{"compound": "As2Se2S", "space_group": "No. 12", "system": "conduction electrons", "method": "HSE06 with spin–orbit coupling", "Seebeck coefficient (1e+18 cm⁻³ doping, 900 K) [μV K⁻¹]": -560, "Seebeck coefficient (1e+19 cm⁻³ doping, 900 K) [μV K⁻¹]": -372, "Seebeck coefficient (1e+20 cm⁻³ doping, 900 K) [μV K⁻¹]": -190, "Seebeck coefficient (1e+21 cm⁻³ doping, 900 K) [μV K⁻¹]": -79}
{"compound": "CuIn5Se4S4", "space_group": "No. 111", "system": "conduction electrons", "method": "r2SCAN with spin–orbit coupling", "remark": "The undoped crystal's own electrons and holes change the coefficient by 10 μV/K or more up to 10¹⁸ per cm³ at 900 K, and the second set's often at heavier doping and lower temperature too. Those values hang on the gap, and on giving electrons and holes the same relaxation time. r2SCAN usually makes a gap too narrow. HSE06 gives these bands a gap of 1.34 eV", "Seebeck coefficient (1e+18 cm⁻³ doping, 600 K) [μV K⁻¹]": -342, "Seebeck coefficient (1e+19 cm⁻³ doping, 600 K) [μV K⁻¹]": -167, "Seebeck coefficient (1e+20 cm⁻³ doping, 600 K) [μV K⁻¹]": -57}
{"compound": "CoAl3O6", "space_group": "No. 146", "system": "temp. 300 K", "method": "r2SCAN+U", "lattice thermal conductivity along the a axis [W m-1 K-1]": 36, "lattice contribution to the b-axis thermal conductivity [W m-1 K-1]": 36, "c-axis phonon thermal conductivity k_ph [W m-1 K-1]": 38}
{"compound": "ThP2S6", "space_group": "No. 84", "method": "r2SCAN+rVV10", "Th RMS displacement per axis at 0 K [Å]": 0.034, "P RMS displacement per axis at 0 K [Å]": 0.049, "S RMS displacement per axis at 0 K [Å]": 0.059}
{"compound": "2H-molybdenum diselenide", "system": "hole-type charge carriers", "method": "PBEsol on HSE06 bands", "energy of the highest-frequency phonon mode [meV]": 43}
{"compound": "La2MgO4", "space_group": "No. 139", "system": "hole-type charge carriers", "method": "HSE06 with spin–orbit coupling", "Seebeck coefficient (1e+18 cm⁻³ doping, 300 K) [μV K⁻¹]": 683, "Seebeck coefficient (1e+19 cm⁻³ doping, 300 K) [μV K⁻¹]": 484, "Seebeck coefficient (1e+20 cm⁻³ doping, 300 K) [μV K⁻¹]": 286, "Seebeck coefficient (1e+21 cm⁻³ doping, 300 K) [μV K⁻¹]": 95}
{"compound": "Y4MgS7", "space_group": "No. 8", "method": "r2SCAN", "conduction-band Fröhlich electron–phonon coupling constant": 2.43, "electron polaron binding energy [meV]": 69, "polaron effective mass m*_p (electron) [m0]": 1.0, "α_h": 2.49, "polaronic binding energy of a hole [meV]": 76, "polaron-renormalised hole mass [m0]": 1.5}
{"compound": "BaCoP2O7", "space_group": "P-1", "system": "at 300 K", "method": "r2SCAN+U", "median v_g of heat-carrying phonons along the κ_max direction [km s⁻¹]": 1.9, "median heat-carrier lifetime in the most thermally conductive direction [ps]": 4.8}
{"compound": "Sr5Bi3", "space_group": "P63/mcm", "system": "Sr 3d core level, reference: strontium, in space group 225", "method": "r2SCAN", "core-electron binding energy (CEBE) measured from the Fermi level [eV]": 134.12, "core-level shift (CLS) [eV]": -0.08, "core-level shift excluding final-state screening [eV]": -0.27, "screening contribution to the core-level shift [eV]": 0.19}
{"compound": "CdZn7Se8", "space_group": "F-43m", "system": "at 300 K", "method": "r2SCAN", "phononic part of the thermal conductivity [W m-1 K-1]": 9.2, "lattice thermal conductivity κ_pure of isotopically pure material [W m-1 K-1]": 9.6, "lattice contribution to the thermal conductivity with 100 nm grains [W m-1 K-1]": 4.5, "lattice contribution to the thermal diffusivity [mm²/s]": 5.5, "C_V per unit volume [MJ/(m³ K)]": 1.68, "heat-capacity-weighted anharmonic linewidth-to-frequency ratio in percent": 1.2}
{"compound": "Sc4GeTe4", "space_group": "No. 12", "method": "r2SCAN+rVV10", "remark": "may be too low, without LO-TO splitting", "max. phonon frequency [cm⁻¹]": 268}
{"compound": "Dy(OH)2Cl", "space_group": "No. 11", "method": "HSE06", "ε_∞": 3.26, "refr. index": 1.81, "double refraction": 0.056, "reflectivity below the band gap": 0.083, "clamped-ion polarisability [Å³ per formula unit]": 7.08}
{"compound": "ilmenite-type lithium metaarsenate", "system": "temp. 600 K", "method": "r2SCAN", "lattice contribution to the thermal conductivity along a within one grain of size 100 nm [W m-1 K-1]": 9.0, "single-grain lattice thermal conductivity κ_l (b axis, 100 nm grain) [W m-1 K-1]": 9.0, "c-axis lattice thermal conductivity of a single 100 nm grain [W m-1 K-1]": 2.7}
{"compound": "aluminum oxyfluoride (AlOF)", "space_group": "No. 62", "method": "r2SCAN", "strongest infrared line wavenumber [cm⁻¹]": 796, "band strength A of the most intense IR absorption [km/mol]": 233, "sum of IR intensities [km/mol]": 1655, "highest infrared-active longitudinal optical mode frequency [cm⁻¹]": 944}
{"compound": "Rb3MgH5", "space_group": "I4/mcm", "method": "r2SCAN", "static ε_r": 8.4}
{"compound": "BaLa2Ge2S8", "space_group": "No. 9", "method": "r2SCAN and r2SCAN+rVV10", "ε_∞": 5.24, "lattice contribution to the permittivity ε_latt": 6.42, "refr. index": 2.29, "double refraction": 0.063, "reflectivity below the band gap": 0.154, "clamped-ion polarisability [Å³ per formula unit]": 46.8}